Computed values

When InMg2N in No. 166 is calculated with LDA, the formation energy is -0.74 eV per atom.

When Ba5Mg in P-62m is calculated with r2SCAN+SOC, the formation energy is 0.07 eV per atom.

We ran PET-OMat-S (machine-learned potential) on Ni2CuSn in Pmmn and found that its formation energy is -0.14 eV per atom.

When Ti3S5Te in No. 157 is calculated with HSE06+D3(BJ) (remark: doubtful: it includes the strain energy of another functional's geometry), the formation energy is -1.41 eV per atom.

We ran GGA-PBEsol on TiAg2CaSSe3 in No. 1 and found that its formation energy is -0.87 eV per atom.

When Y6CP2S3 in No. 12 is calculated with GGA-PBEsol, the formation energy is -1.77 eV per atom.

When SnTaTi2 in No. 131 is calculated with PET-OMat-S (machine-learned potential), the formation energy is -0.20 eV per atom.

When BiRhBaO6 in No. 162 is calculated with r²SCAN, the formation energy is -1.42 eV per atom.

When ZrSn2S6 in P-3m1 is calculated with rev-vdW-DF2, the formation energy is -0.91 eV per atom.

We ran optPBE-vdW on Ga4NP2As in P3m1 and found that its formation energy is -0.23 eV per atom.

We ran BEEF-vdW on GaAu2Mg2 in No. 43 and found that its formation energy is -0.36 eV per atom.

We ran GGA-PBEsol on Pt3Co8 in No. 12 and found that its formation energy is -0.04 eV per atom.